Simulation summary

rhombohedral LaY3Hf4O14 (R-3m), -0.5% biaxial strain in the (0001) plane
functional: DFT-HSE06
strain perpendicular to the (0001) plane: 0.368 %

cubic LaPd2 (Fd-3m)
functional: DFT-r2SCAN
remark: doubtful: two programs disagree under PBEsol
crystal density: 9.721 g/cm³
mean nearest-neighbour (NN) spacing: 2.929 Å
lattice parameter a: 7.833 Å
mean bond length between the La site and its 16 nearest neighbours: 3.284 Å

Pb2SnCdTe4 (R3m), R3m order with 30% unlike pairs
functional: N12-SX
computed bandgap: 0.50 eV

cubic MoNi7 (Fm-3m), -3% biaxial strain in the (001) plane
functional: DFT-r2SCAN
net spin moment: 0.28 μB per atom